At the r²SCAN shifted to the HSE06 gap level, SrGa<sub>2</sub>Ge<sub>2</sub>O<sub>8</sub> [P2<sub>1</sub>/c, No. 14] shows a refractive index along the c axis at 589 nm of 1.68, a refractive index at 589 nm normal to the bc plane of 1.69 and a refractive index along the b axis at 589 nm of 1.69.
At the r²SCAN+rVV10 shifted to the HSE06 gap level, TlIn<sub>4</sub>Cl<sub>5</sub> [I4/m, No. 87] shows an ordinary refractive index at 589 nm of 2.62 and a refractive index along the c axis at 589 nm of 2.64.
According to r²SCAN shifted to the HSE06 gap, KVO<sub>3</sub> [Pbcm, No. 57] has a refractive index at 589 nm for light polarized along a of 1.96, a refractive index along the b axis at 589 nm of 1.97 and a refractive index along the c axis at 589 nm of 1.81. Experimentally, it has a refractive index of 1.842 (at 589 nm, middle principal value) and a refractive index of 1.901 (at 589 nm, greatest principal value).
According to r²SCAN+U shifted to the HSE06 gap, CaTi<sub>2</sub>O<sub>4</sub> [Pmmn, No. 59] has a refractive index at 589 nm for light polarized along a of 2.43, a refractive index along the b axis at 589 nm of 2.06 and a refractive index along the c axis at 589 nm of 2.60.
At the r²SCAN+U shifted to the HSE06 gap level, Sr<sub>2</sub>LaV<sub>3</sub>O<sub>9</sub> [C2/m, No. 12] shows an index of refraction at 589 nm along a principal axis tilted 8° from a of 1.46, a refractive index along the b axis at 589 nm of 3.13 and a refractive index n for 589 nm light polarised almost normal to the a–b plane of 4.55.
According to r²SCAN+rVV10 shifted to the HSE06 gap, C<sub>10</sub>H<sub>13</sub>O<sub>11</sub>Pr [P-1, No. 2] has a refractive index at 589 nm for light polarized at 48° to b of 1.57, an index of refraction at 589 nm along a principal axis tilted 29° from a of 1.81 and a refractive index (589 nm, 35° from c) of 1.86.
According to r²SCAN shifted to the HSE06 gap, K2BaCr2O8 [R-3m] has an ordinary refractive index at 589 nm of 2.01 and a refractive index along the c axis at 589 nm of 1.99.
At the r²SCAN+rVV10 shifted to the HSE06 gap level, Zn₃AsIBr₂ [No. 6] shows an index of refraction at 589 nm along a principal axis tilted 7° from a of 2.31, a refractive index n for 589 nm light polarised almost normal to the a–b plane of 2.40 and a refractive index along the b axis at 589 nm of 2.42.
According to r²SCAN+rVV10 shifted to the HSE06 gap, C14H12MnN2O4S [P-1] has an index of refraction at 589 nm along a principal axis tilted 31° from a of 1.60, a refractive index (589 nm, 18° from c) of 1.89 and a refractive index at 589 nm for light polarized at 38° to b of 1.97.
At the r²SCAN shifted to the HSE06 gap level, Cs2Sb2O5 [P1] shows a refractive index n for 589 nm light polarised almost normal to the a–b plane of 1.78, a refractive index at 589 nm for light polarized at 28° to b of 1.80 and an index of refraction at 589 nm along a principal axis tilted 5° from a of 1.86.
According to r²SCAN+rVV10 shifted to the HSE06 gap, TlFeSe<sub>2</sub> [C2/m, No. 12] has an index of refraction at 589 nm along a principal axis tilted 30° from a of 3.75, a refractive index along the b axis at 589 nm of 4.09 and a refractive index (589 nm, 59° from c) of 4.11.
At the r²SCAN+rVV10 shifted to the HSE06 gap level, Cs2RbAgCl4 [Cmcm] shows a refractive index at 589 nm for light polarized along a of 1.67, a refractive index along the b axis at 589 nm of 1.65 and a refractive index along the c axis at 589 nm of 1.64.
According to r²SCAN shifted to the HSE06 gap, FrRb<sub>2</sub>Au<sub>3</sub> [P4/mmm, No. 123] has an ordinary refractive index at 589 nm of 3.06 and a refractive index along the c axis at 589 nm of 3.27.
At the r²SCAN+rVV10 shifted to the HSE06 gap level, C<sub>24</sub>H<sub>16</sub>Cd<sub>2</sub>N<sub>18</sub> [P-1, No. 2] shows a refractive index at 589 nm for light polarized at 45° to b of 1.68, an index of refraction at 589 nm along a principal axis tilted 33° from a of 2.19 and a refractive index (589 nm, 32° from c) of 2.24.
According to r²SCAN shifted to the HSE06 gap, BaMg<sub>3</sub>TiN<sub>4</sub> [Cm, No. 8] has a refractive index along the b axis at 589 nm of 2.42, a refractive index along c* at a wavelength of 589 nm of 2.47 and a refractive index at 589 nm for light polarized along a of 2.55.
At the r²SCAN shifted to the HSE06 gap level, CaErO(BO<sub>3</sub>) [Pnma, No. 62] shows a refractive index at 589 nm for light polarized along a of 1.76, a refractive index along the b axis at 589 nm of 1.74 and a refractive index along the c axis at 589 nm of 1.78.